Simulation summary

formula & space group & system & theory & remark & result \\
\hline
CuMg2AlSe4 & Pmn21 & - & r2SCAN & - & static dielectric constant κ 7.6 \\
NbNi2Se3 & P21/m & - & PBEsol & - & magnetization M 0.00 Bohr magnetons per atom \\
Fe3Ir4 & I4/mmm & Sb in dilute solid solution & r2SCAN & - & ΔH_sol(Sb) 0.12 eV; antimony solution energy E_sol at saturation 0.76 eV; ΔV_rel(Sb) 7.4 Å3 \\
quadruple perovskite SrCu3Sn4O12 & - & - & r²SCAN, at 300 K with vibrations & - & equilibrium volume at 300 K (r2SCAN + phonons) 11.50 Å^3/atom \\
Y6Al3O & Cmc21 & - & r2SCAN & the magnetic order is undecided & magnetization M 0.07 Bohr magnetons per atom \\
Mn2RhTi2S8 & C2/m & - & r2SCAN & - & calculated electronic band gap 0.17 eV \\
Zn2Mn2Nb2O9 & P-3c1 & - & r2SCAN & - & formation energy -2.31 eV atom⁻¹ \\
WPt2(110) slab & Immm & - & RPBE & - & work function φ 5.12 eV \\
Bi3InS6 & R3m & - & r²SCAN+rVV10 & - & cell volume per atom 25.2 Å^3/atom \\
Li8Mn4O11 & P1 & - & HSE06 & - & calculated electronic band gap 3.24 eV \\
Pd5Se4 & I4/m & - & r2SCAN & - & magnetization M 0.00 Bohr magnetons per atom \\
SrSbSe2F & P4/nmm & interstitial H atom (H_i) & a hydrogen-like model (on r²SCAN+rVV10's band mass) & a hydrogen-like estimate & deepest defect level measured from the nearest band edge 0.00 eV; donor ionisation energy (EC − ED) 0.00 eV \\
Bi2Si3O9 & P63/m & neutral O monovacancy (VO) & r²SCAN0 & - & vacancy-induced change in total magnetic moment 0.00 Bohr magnetons \\
alpha-Ge3N4 & - & Ni dopant on a Ge site (NiGe) & the study of a defect (r²SCAN, against HSE06's band edges) & - & mid-gap defect formation energy in the most favourable chemical-potential limit 3.43 eV \\
NaGaP & C2/m & - & PBEsol & - & cell volume per atom 21.2 Å^3/atom \\
Ba2CdAs2 & Cmc21 & - & the study of doping limits (r²SCAN+rVV10, against HSE06's band edges) & - & n-type pinning energy below the CBM -0.306 eV; EF − EV at the p-type doping limit -0.29 eV \\
Ca2YSe3 & P-3m1 & - & r²SCAN+rVV10 & - & density 4.53 g cm⁻³; formation energy with respect to competing phases 10 meV per atom; E_coh 5.04 eV atom⁻¹; density of states at the Fermi energy 0.23 per eV per atom \\
Zn8Ge4Si4BiP15(-121) slab & P1 & - & r2SCAN & - & γ_surf 0.88 J/m² \\
Ti2Ge3Si & C2221 & - & PBEsol & - & cell volume per atom 15.1 Å^3/atom \\
BaCoO2 & P3121 & - & HSE06 & - & calculated minimum vertical gap between the valence and conduction bands 2.80 eV; density 5.66 g cm⁻³; formation energy with respect to competing phases -11 meV per atom \\
Rb8Na16Sb8TeSe31 & Cm & - & HSEsol & - & calculated band gap with SOC 2.32 eV; density 3.79 g cm⁻³; formation energy with respect to competing phases 8 meV per atom \\
Cu3As(10-10) slab & P63/mmc & - & r2SCAN & - & γ_surf 0.73 J/m² \\
Ti4C3O & R-3m & - & r2SCAN & - & cell volume per atom 10.1 Å^3/atom \\
ScFeB4 & Pbam & - & r2SCAN & - & elongation of the equilibrium morphology 1.03; flatness of the minimum-surface-energy crystal shape 1.11; surface area fraction of the dominant form on the equilibrium crystal shape 41 %; ⟨γ⟩_Wulff 2.659 J/m²; formation energy of a 5 nm nanoparticle -0.452 eV atom⁻¹; Wulff shape sphericity Ψ 0.91 \\
Mo16Ni31Sb & Fmm2 & - & r2SCAN & - & formation energy -0.01 eV atom⁻¹ \\
SnW7Si16O48 & C2 & - & r²SCAN+U & - & density 4.91 g cm⁻³; formation energy with respect to competing phases 80 meV per atom \\
orthorhombic Ru2Ge3 & - & interstitial F atom (F_i) & r2SCAN & - & relaxation volume Ω_rel of an interstitial fluorine atom 17.7 Å3; change in total magnetization of the cell upon insertion of one F atom 1 Bohr magnetons \\
Cr3Ni12Zn & P4/mmm & - & PBEsol & - & modulus of elasticity in shear 109 GPa; Young's modulus of elasticity 280 GPa \\
C6N4S2Cl2 & P21/c & P dopant on a S site (PS) & the study of a defect (r²SCAN+rVV10, against HSE06's band edges) & - & mid-gap defect formation energy in the most favourable chemical-potential limit 2.99 eV \\
SrMg3SnN4 & Cm & - & HSE06 & - & cell volume per atom 14.1 Å^3/atom \\
ScZr2Sb(212) slab & P42/mmc & - & r²SCAN+rVV10 & - & γ_surf 1.48 J/m² \\
La2Sc2O(111) slab & P4/mmm & - & r²SCAN+rVV10 & perhaps lowered by a distortion & γ_surf 1.36 J/m² \\